K₄CdV₅O₁₅Cl (space group P4, tetragonal) / r2SCAN meta-GGA / maximum polar-mode LO frequency ωLO 1050 1/cm
beta-gallium oxyhydroxide (space group Pmn2₁, orthorhombic) / r2SCAN meta-GGA / phonon frequency ω of the mode with the highest Raman intensity 2777 1/cm / percentage of the total Raman spectral area in the strongest line 39 / Raman efficiency dS/dΩ of the most intense line 89 ×10⁻⁹ per cm per sr / differential Raman cross section per unit volume summed over all lines 230 ×10⁻⁹ per cm per sr / mean ε∞ 3.64
HgCd2Se3 (space group Cc), holes / r²SCAN with spin–orbit coupling (remark: The undoped crystal's own electrons and holes change the coefficient by 10 μV/K or more up to 10¹⁸ per cm³ at 600 K and up to 10¹⁹ at 900 K, and the second set's often at heavier doping and lower temperature too. Those values, of which some even have their sign reversed, hang on the gap, and on giving electrons and holes the same relaxation time. r2SCAN usually makes a gap too narrow. HSE06 gives these bands a gap of 0.81 eV) / max. power factor/τ (Seebeck magnitude ≥ 100 μV/K, T = 300 K) 6.2 ×10¹⁰ W/(m K² s) / max. power factor/τ (Seebeck magnitude ≥ 100 μV/K, T = 600 K) 25 ×10¹⁰ W/(m K² s)
Ba₂P₇I (space group P2₁/m, monoclinic) / r²SCAN+rVV10 / √⟨u²⟩ per Cartesian component for Ba at 0 K 0.043 angstrom / √⟨u²⟩ per Cartesian component for P at 0 K 0.055 angstrom / √⟨u²⟩ per Cartesian component for I at 0 K 0.044 angstrom
Cu₂InAlSe₄ (space group I4̄2m, tetragonal), T = 300 K / r2SCAN meta-GGA / phononic part of the thermal conductivity 5.7 W m⁻¹ K⁻¹ / isotopically pure κph 5.7 W m⁻¹ K⁻¹ / lattice thermal conductivity at a grain size of 100 nm 2.2 W m⁻¹ K⁻¹ / thermal diffusivity of the lattice 3.4 mm²/s / ρc_v 1.69 MJ/(m³ K) / heat-capacity-weighted anharmonic phonon linewidth as a percentage of frequency 2.4
TlNbOBr4 (space group C2) / HSE06 with spin–orbit coupling / intrinsic thermopower at 900 K with a scattering rate proportional to the density of states 549 μV/K
SmPtSn (space group P6̄2m, hexagonal) / r2SCAN meta-GGA / free-carrier plasma frequency 2.7 eV / vF,rms 0.46 ×10⁶ m/s / Fermi-level density of states g(EF) summed over spin 0.29 per eV per atom / electron–phonon coupling constant λ 0.20 / λtr 0.23 / phonon energy at which the cumulative transport electron-phonon coupling reaches half its total 10 meV
Ba₂La₂O₅ (space group Pnma, orthorhombic) / r2SCAN meta-GGA / volume per atom 21 Å³/atom
Ca₄Al₆WO₁₆ (space group I4̄, tetragonal) / r2SCAN meta-GGA / ordinary refractive index 1.621 / n (E ∥ c) 1.623
MnSc₂VO₆ (space group P1, triclinic), T = 300 K / r²SCAN+U / phononic part of the thermal conductivity 7.5 W m⁻¹ K⁻¹ / isotopically pure κph 7.5 W m⁻¹ K⁻¹ / lattice thermal conductivity at a grain size of 100 nm 4.7 W m⁻¹ K⁻¹ / thermal diffusivity of the lattice 2.6 mm²/s / ρc_v 2.87 MJ/(m³ K) / heat-capacity-weighted anharmonic phonon linewidth as a percentage of frequency 2.1
Sr₇Hf(BO₃)₆ (space group R3̄, rhombohedral) / r2SCAN meta-GGA / rms vibrational amplitude of oxygen in the c direction at 298 K 0.102 angstrom / O RMS displacement ⊥ c at 298 K 0.112 angstrom
Sr₂Mg₂As₃ (space group C2/m, monoclinic) / r²SCAN+rVV10 and r²SCAN / conduction-band Fröhlich electron–phonon coupling constant 0.985 / electron polaron binding energy Ep 25 meV / e⁻ polaron eff. mass 0.67 m0 / valence-band Fröhlich constant 1.07 / polaron binding energy for holes 27 meV / hole-polaron mass m_pol 0.70 m0
BaLaBiNiO₆ (space group P1, triclinic) / r²SCAN+U and HSE06 / square of the largest thickness-shear coupling factor k 1.8 % / largest effective e31 of a substrate-clamped film 0.37 C/m² / maximum energy harvesting figure of merit 0.74 GPa
nickel(II) oxide (space group Fm3̄m, cubic) / r²SCAN+U / first moment of the normalized nickel partial phonon density of states 232 1/cm / first moment of the normalized oxygen partial phonon density of states 418 1/cm
TlErSe₂ (space group R3̄m, rhombohedral) / r²SCAN+rVV10 / first moment of the normalized thallium partial phonon density of states 44 1/cm / first moment of the normalized erbium partial phonon density of states 101 1/cm / first moment of the normalized selenium partial phonon density of states 133 1/cm
potassium tetrabromoaluminate (space group Pnna, orthorhombic), T = 300 K / r²SCAN+rVV10 / phononic part of the thermal conductivity 0.36 W m⁻¹ K⁻¹ / isotopically pure κph 0.36 W m⁻¹ K⁻¹ / lattice thermal conductivity at a grain size of 100 nm 0.34 W m⁻¹ K⁻¹ / thermal diffusivity of the lattice 0.30 mm²/s / ρc_v 1.20 MJ/(m³ K) / heat-capacity-weighted anharmonic phonon linewidth as a percentage of frequency 6.4